Computed values

At the r2SCAN+rVV10 level, SnS-structured monolayer SnTe (at -1% biaxial strain, uniform polarization reversal at fixed lattice, s is the path length over all atoms) (remark: not checked against measurements) shows an armchair component of the metal polar displacement at path length s = 0.04 Å of 0.13 Å, an armchair component of the metal polar displacement at path length s = 0.08 Å of 0.10 Å, an armchair component of the metal polar displacement at path length s = 0.12 Å of 0.07 Å, an armchair component of the metal polar displacement at path length s = 0.16 Å of 0.03 Å and an armchair component of the metal polar displacement at path length s = 0.2 Å of 0.00 Å.